Computed values

We ran r2SCAN+rVV10 on tetragonal Cs₂RhBr₄F₂ (I4/mmm) and found that its Rh magnetic moment is 0.58 Bohr magnetons and its F magnetic moment is 0.07 Bohr magnetons.

When monoclinic intermetallic Rh₂Pt₆Zn (C2/m) is calculated with r2SCAN, the μ_0M_s is 0.21 T and the degree of spin polarisation at the Fermi energy is -2 %.

We ran r2SCAN on hexagonal intermetallic Y₃Cu₂In₃ (P6̄2m) and found that its width of the hyperbolic frequency range is 0.00 eV and its avg. Im ε_inter for λ from 800 to 2500 nm is 27.

When rhombohedral lead magnesium sulfide PbMgS₂ (R3̄m) is calculated with r2SCAN, the electron density-of-states effective mass is 0.94 m0, the effective density of states in the conduction band at 300 K is 2.3e+19 cm⁻³, the energy separation to the next conduction band is 1.75 eV, the effective mass (holes) is 0.37 m0, the mh* (DOS) is 0.39 m0 and the VB effective density of states at 300 K is 6.2e+18 cm⁻³.

When orthorhombic nickel bismuth telluride Ni₂BiTe (Pbcm) is calculated with r2SCAN, the absorptive part of the interband relative permittivity at 0.5 eV is 116, the absorptive part of the interband relative permittivity at 0.75 eV is 78, the absorptive part of the interband relative permittivity at 1 eV is 44, the absorptive part of the interband relative permittivity at 1.25 eV is 29, the absorptive part of the interband relative permittivity at 1.5 eV is 21 and the absorptive part of the interband relative permittivity at 2 eV is 14.

When tetragonal intermetallic Fe₂RhPt₄Cu (P4mm) is calculated with r2SCAN, the Fe spin moment magnitude (with SOC) is 3.29 Bohr magnetons, the Rh spin moment magnitude (with SOC) is 0.94 Bohr magnetons and the net spin magnetisation including spin-orbit coupling is 8.66 μB per formula unit.

We ran r2SCAN+rVV10 on tetragonal barium magnesium zinc antimonide Ba₂MgZnSb₄ (I4̄m2) and found that its D(EF) with spin-orbit interaction is 0.009 per eV per atom.

When CaNbRh (P4/nmm) is calculated with r2SCAN+rVV10, the minimum Nb–Rh interatomic distance is 2.67 Å and the minimum Ca–Rh interatomic distance is 3.07 Å.

We ran r2SCAN on tetragonal boron (P4₂/nnm) and found that its R(450 nm) is 25 %, its R(550 nm) is 17 %, its R(633 nm) is 26 % and its R(650 nm) is 29 %.

We ran r2SCAN on orthorhombic intermetallic Sr₄Cu₃Ga (Pmm2) and found that its average Bader volume per Sr atom is 24.0 Å^3, its average Bader volume per Cu atom is 33.1 Å^3 and its average Bader volume per Ga atom is 36.6 Å^3.

When hexagonal titanium manganese germanide TiMnGe (P6̄2m) is calculated with r2SCAN, the absorptive part of the interband relative permittivity at 3 eV is 14 and the absorptive part of the interband relative permittivity at 5 eV is 9.3.

When monoclinic intermetallic Co₃Ir₂ (C2/m) is calculated with r2SCAN, the CIE L* is 84, the a* is 0.00, the CIELAB b* (+ yellow, − blue) is -1 and the C* (CIELAB color) is 1.